- 1T-PtSe2, Se_{Pt}[0] center, biaxial ε∥ = -1.5% on (0001), 27 atoms/cell: GFN1-xTB (tight binding) DOS near EF (about ±0.4 eV) 0.464 states/eV per atom
- GeSi2 (Cm), Ge_{i}[0] center, 36-atom cell, Ge-rich growth conditions: SCAN (remark: doubtful: it includes the strain energy of another functional's geometry) formation energy E_f 3.5 eV
- MnP-type NiSi(001) surface (Pnma), 11.2 Å thick film: GGA-PBEsol (remark: doubtful: it includes the strain energy of another functional's geometry) surface energy 2.1 J/m^2
- MnTe (Cmc21), N_{i}[0] center, cell size N_atoms = 32: LDA total magnetization of the cell 1 μB, largest atomic spin magnetic moment 4.524 μB